Calculated properties

DFT-PBE run on rhombohedral Zn2Mg3O5 (No. 166), In replacing Mg (site 2 of 2), on 1 of 12 sublattice sites finished: substitutional energy = 4.70 eV